Calculated properties

* H-covered Si(001)-2×1, strained by −1.5% in its plane, reaction GeH4(g) + H* → GeH3* + H2(g) (exchange with a surface group; the molecule's Ge atom gives one of its own H atoms to the leaving group, and takes the surface's) at a surface Si atom, 2.29 nm² cell: rev-vdW-DF2//r2SCAN+rVV10 (remark: not checked against measurements) ΔE_ads before reaction (negative if bound) -0.18 eV, reaction energy after desorption of the gaseous product, relative to the separated reactants -0.34 eV, energy of reaction from isolated reactants to adsorbed products, before any product desorbs -0.38 eV, desorption energy of the gas-phase product 0.04 eV
* uncovered (0001) face of ruthenium, Ru atom (in C8H10O2Ru; bonded to 6 C, and to 2 Ru of the surface) of the adsorbed product of the step Ru(dmbd)(CO)3 → Ru(dmbd)(CO)2* + CO* (dmbd = 2,3-dimethylbutadiene), coverage = 0.99/nm2: RPBE ΔSCF on r2SCAN+rVV10 geometries (remark: its lab check passed, but had no case like this; the product may have lower forms; less sure for a transition metal in a compound) Ru 3d5/2 core-electron binding energy (CEBE) from E_F on a scale anchored to one measured line 280.08 eV, ΔBE(Ru 3d5/2) vs. the substrate peak 0.09 eV